- Mn at the Σ5 (310)[001] symmetric tilt grain boundary in bcc Mo, substituting for Mo, 6.37 solute atoms per nm²: DFT-r2SCAN nearest-neighbour Mn–Mo spacing (minimum) 2.47 angstrom, d_min(Mn-Mn) 3.15 angstrom, q_Bader(Mn solute) 0.08 e, dilation normal to the GB plane relative to the clean GB -0.15 angstrom